compound; space group; system; theory; remark; result
Ca3Au2AgTl3; P-62m, No. 189; under biaxial strain of +1.5% in the (0001) plane; r2SCAN; doubtful; "D(E) averaged from about 0.2 eV below to about 0.2 eV above EF 0.520 states/eV per atom; elastic strain energy 3.109 meV atom⁻¹"
TiNiCu4Al2; Pmmm; -1% biaxial strain in the (010) plane; r2SCAN; -; D(E) averaged from about 0.2 eV below to about 0.2 eV above EF 0.569 states/eV per atom
Zr2AuGa3; R-3m, No. 166; under biaxial strain of +2.4% in the (11-20) plane; HSE06; -; D(E) averaged from about 0.2 eV below to about 0.2 eV above EF 0.335 states/eV per atom
MoRuIrO6; P3m1, No. 156; -; HSE06; -; "D(E) averaged from about 0.2 eV below to about 0.2 eV above EF 0.139 states/eV per atom; spin polarization P close to the Fermi level 24.23 %; maximum site-projected spin moment 1.777 μB"
Ti5Co4Ag; P4/mmm; +0.5% uniaxial strain along [110]; r2SCAN; -; "D(E) averaged from about 0.2 eV below to about 0.2 eV above EF 0.624 states/eV per atom; spin polarization P close to the Fermi level 55.60 %; maximum site-projected spin moment 1.243 μB"
MnRhCoGe; F-43m, No. 216; -; v2-sregTM; -; "D(E) averaged from about 0.2 eV below to about 0.2 eV above EF 0.256 states/eV per atom; Fermi velocity averaged over the Fermi surface 6.387 10⁵ m/s; spin polarization P close to the Fermi level 95.15 %; maximum site-projected spin moment 3.351 μB"
AlSiSb; P-3m1, No. 164; -; r2SCAN+rVV10; -; D(E) averaged from about 0.2 eV below to about 0.2 eV above EF 0.036 states/eV per atom
BaIr2Ga5; Immm; +1.5% shear strain between [001] and [100]; PBEsol; -; "D(E) averaged from about 0.2 eV below to about 0.2 eV above EF 0.447 states/eV per atom; elastic strain energy 0.459 meV atom⁻¹; shear stress 0.495 GPa"